DFT results

Formula, Space group, Case, Functional, Remark, Result, experiment
MoAg, Cmme, -, PBEsol, -, density 10.57 g/cm³; mean distance to the nearest neighbour 2.675 Å; lattice constant a 3.159 Å; lattice constant b 4.407 Å; lattice constant c 9.197 Å; mean distance from the Mo site to its 14 nearest neighbours 2.908 Å, -
ZnMnTe2, R3m, -, PBE, not the ground state, density 5.060 g/cm³; mean distance to the nearest neighbour 2.700 Å; lattice constant a 4.434 Å; lattice constant c 21.72 Å; mean distance from the Zn site to its 4 nearest neighbours 2.699 Å, -
Te8Se, C2, -, PBEsol, -, density 6.530 g/cm³; mean distance to the nearest neighbour 2.831 Å; lattice constant a 7.395 Å; lattice constant b 4.299 Å; lattice constant c 17.59 Å; β of the conventional cell 90.18 °, -
BiAlO3, R3m, -, PBE, -, density 8.170 g/cm³; mean distance to the nearest neighbour 1.958 Å; lattice constant a 5.421 Å; lattice constant c 6.803 Å; mean distance from the Al site to its 6 nearest neighbours 1.940 Å, "BiAlO3 (perovskite, R3c): density = 8.201 g/cm³ (from unit-cell volume)"
NbSiC2, P3m1, P3m1 atomic arrangement with 25% mixed pairs, PBEsol, -, density 4.978 g/cm³; mean distance to the nearest neighbour 1.958 Å; lattice constant a 3.192 Å; lattice constant c 21.93 Å, -
LiCaInF6, P-31c, -, PBE, -, density 3.675 g/cm³; mean distance to the nearest neighbour 2.107 Å; lattice constant a 5.366 Å; lattice constant c 9.995 Å; mean distance from the In site to its 6 nearest neighbours 2.101 Å, -
Ca2Pb3Ge3, P-4m2, -, PBEsol, -, density 7.897 g/cm³; mean distance to the nearest neighbour 3.199 Å; lattice constant a 4.581 Å; lattice constant c 9.215 Å; mean distance from the Ge site to its 12 nearest neighbours 3.232 Å, -
Co2PtAl4, Cm, -, r2SCAN, -, density 7.621 g/cm³; mean distance to the nearest neighbour 2.483 Å; lattice constant a 8.937 Å; lattice constant b 3.174 Å; lattice constant c 6.484 Å; β of the conventional cell 94.28 °, -
Zn2SeTe, P-4m2, -, PBEsol, -, density 5.569 g/cm³; mean distance to the nearest neighbour 2.508 Å; lattice constant a 4.148 Å; lattice constant c 5.846 Å; mean distance from the Zn site to its 4 nearest neighbours 2.539 Å, -
CaSnGe2, P4/mmm, -, r2SCAN, -, density 5.671 g/cm³; mean distance to the nearest neighbour 3.127 Å; lattice constant a 4.561 Å; lattice constant c 4.280 Å; mean distance from the Ge site to its 12 nearest neighbours 3.160 Å, -
KAgMnS2, I-4m2, -, PBEsol, not the ground state, density 4.048 g/cm³; mean distance to the nearest neighbour 2.687 Å; lattice constant a 4.051 Å; lattice constant c 13.30 Å; mean distance from the Ag site to its 4 nearest neighbours 2.506 Å, -
HfZrGe2Se8, C222, at p = 4 GPa, PBEsol, -, density 6.689 g/cm³; mean distance to the nearest neighbour 2.591 Å; shortest distance from Zr to its first shell of neighbours 2.608 Å; longest distance from Zr to its first shell of neighbours 2.631 Å; change in volume -20.25 %, -
ZrAl, Pm-3m, -, PBE, -, density 5.061 g/cm³; mean distance to the nearest neighbour 2.931 Å; lattice constant a 3.385 Å; mean distance from the Al site to its 8 nearest neighbours 2.931 Å, ZrAl (Cmcm): density = 5.022 g/cm³ (X-ray density)
Na2OsCl3Br3, Fmm2, -, PBEsol, -, density 3.930 g/cm³; mean distance to the nearest neighbour 2.509 Å; lattice constant a 9.762 Å; lattice constant b 9.777 Å; lattice constant c 10.31 Å; mean distance from the Na site to its 12 nearest neighbours 3.517 Å, -
HfSiC2, P3m1, -, r2SCAN, -, density 7.316 g/cm³; mean distance to the nearest neighbour 1.972 Å; lattice constant a 3.303 Å; lattice constant c 22.16 Å; mean distance from the Hf site to its 4 nearest neighbours 2.122 Å, -
Sr2MgMoO6, Fm-3m, -, PBE, -, density 5.139 g/cm³; mean distance to the nearest neighbour 2.116 Å; lattice constant a 7.968 Å; mean distance from the Mo site to its 6 nearest neighbours 1.924 Å, -